Simulation summary

Q: What does PBEsol (partly with r²SCAN force constants) + T-matrix and Boltzmann transport give for Nb_Si in 4H-SiC (4H stacking, cubic-like k site of Si, charge -1, 2 unpaired electrons, free-carrier–phonon scattering omitted, defect density 1×10²⁰ cm⁻³, at 300 K, within the RTA) (remark: the same calculation in r2SCAN missed its lab check on dopants that give free carriers; the defect's scattering is probably a little low; leaves out scattering by the defect's spin or reorientation; rough, as its electronic state depends on the k-points; sensitive to a small gap between the defect's levels)?
A: The ν at 50% cumulative κ_L is 2.4 THz and the phonon MFP at 50% thermal conductivity accumulation is 1300 nm.